Computed values

formula, space group, case, functional, result
ordered AlSb0.75As0.25, #215, -, "AMSET without the carriers' screening of phonons (r²SCAN's bands fitted to HSE06's, with spin-orbit coupling)", Seebeck coefficient with 10¹⁹ electrons per cm³ at 900 K by AMSET -305 μV/K; rate at which polar phonons scatter electrons in the pure crystal at 900 K 34.8 per ps
Hg2BeTe3, Cc, -, "AMSET without the carriers' screening of phonons (r²SCAN's bands fitted to HSE06's, with spin-orbit coupling)", Seebeck coefficient with 10¹⁹ electrons per cm³ at 900 K by AMSET -179 μV/K; rate at which polar phonons scatter electrons in the pure crystal at 900 K 88.1 per ps; share of polar phonons in the pure crystal's scattering of electrons at 900 K 95 %
ScInTe3, #36, -, "AMSET without the carriers' screening of phonons (r²SCAN's bands fitted to HSE06's, with spin-orbit coupling)", Seebeck coefficient with 10¹⁹ electrons per cm³ at 900 K by AMSET -443 μV/K; rate at which polar phonons scatter electrons in the pure crystal at 900 K 160.6 per ps
Ba3Mo2O9, R-3c, "temperature: 900, bands: hse06, carriers: electrons, doping: 19", "AMSET without the carriers' screening of phonons (r²SCAN's bands fitted to HSE06's, without spin-orbit coupling)", Seebeck coefficient with 10¹⁹ electrons per cm³ at 900 K by AMSET -599 μV/K; peak power factor with electrons at 900 K by AMSET 0.6 μW/(cm K²); peak power factor with electrons at 900 K by AMSET along the best axis 0.7 μW/(cm K²); ratio of the best axis's peak power factor with electrons at 900 K by AMSET to the worst axis's at that doping 1.6; peak figure of merit with electrons at 900 K for an assumed lattice 0.05
MgBe2Te3, #36, "temperature: 900, bands: hse06, carriers: electrons, doping: 19", "AMSET without the carriers' screening of phonons (r²SCAN's bands fitted to HSE06's, with spin-orbit coupling)", Seebeck coefficient with 10¹⁹ electrons per cm³ at 900 K by AMSET -520 μV/K; peak power factor with electrons at 900 K by AMSET 44.9 μW/(cm K²); peak power factor with electrons at 900 K by AMSET along the best axis 50.3 μW/(cm K²); ratio of the best axis's peak power factor with electrons at 900 K by AMSET to the worst axis's at that doping 1.5; peak figure of merit with electrons at 900 K for an assumed lattice 1.55